GGA-PBEsol predicts that AlGaPSb (space group Pmm2) has a heat of formation of -0.2 eV per atom.
GGA-PBE gives δ′-NbN (-0.8% biaxial strain in the (0001) plane) a calculated bandgap energy of 0.0 eV. In experiments on unstrained NbN (δ, cubic, Fm-3m), the band gap is 0 eV (a metal, no gap).